Calculated properties

Formula & Functional & Distance to the nearest Cu atom (at its lowest site) [Å] & Height above the clean surface's outermost atom (at its lowest site) [Å] & Bader charge (at its lowest site) [e] & Magnitude of its Hirshfeld spin moment (at its lowest site) [μB] \\
\hline
a single In adatom on Cu(110) & r2SCAN+rVV10 & 2.69 & 1.53 & 0.28 & 0.00 \\